Computed values

Crystal  Symmetry  Case  Method  Remark  Result
Rb2NiCl5  I4mm  (100) slab, thickness t = 17.6 Å  r²SCAN  -  total magnetic moment per atom 0.12 μB/atom
Li2AgAsSeS3  Cm  -  HSE06  -  formation energy per atom -0.65 eV per atom
Nb3W3Mo2  Immm  (010) surface, 9.0 Å film  HSE12  -  theoretical band gap E_g 0.00 eV
B2 VRu  Pm-3m  Cr on the vanadium site (Cr_V), on 1 of 16 sublattice sites  r²SCAN  doubtful: the cells may be in different spin or electronic states, so their differences needn't come from the stated change  lattice parameter along the a axis 2.997 Å; atomic volume change ΔΩ/Ω_0 1.030 %